Computed values

formula; symmetry; system; method; remark; result
ZrN (zirconium nitride); Fm-3m; one added atom of gallium, on a N site, having kicked out the N atom; r²SCAN; -; "Bader charge on Ga -0.92 e; magnetic moment on the Ga atom 0 μB; Ω_rel 23.9 Å^3; shortest Ga-N interatomic distance 1.85 angstrom"
β-Si3N4(0001) with 6.0 NH2 and 6.0 NH per nm²; -; "band of the skeletal bend at CH bonded to two C and Ru (mixed with the bend of CH bonded to two C and Ru; skeletal bend at Ru bonded to five C and N; the higher in wavenumber of 2 such; 2 modes per cell) at the reacting site after the step N-H* + RuCp2 → N-Ru(C5H5)* + CpH, 1.5 nm² cell"; PBEsol; "not checked against measurements; the product may have lower forms"; integrated IR absorption intensity per cell, polarised along the surface normal 0.2 km/mol
Si-H bond of Si(SiH3)2F-H, a model cluster for silicon, oxidized by aqueous H2O2 in the presence of F⁻; -; extra explicit H2O: 3, etchant: 1 M and preassociated, oxidation: multistep; PBE0-D3(BJ)/SMD//B3LYP-D4; "this method missed its lab check; no saddle was found, so a constrained structure stands in for it"; ΔG‡(TS1) vs. separated reactants (Si–O formation + H transfer, 25 °C) 34.1 kJ/mol
diffusion of the N self-interstitial along the (0001) twin boundary in WC-type TaN; -; -; PBEsol; not checked against measurements; energy of the defect at the boundary minus that of the same defect in bulk TaN 0.12 eV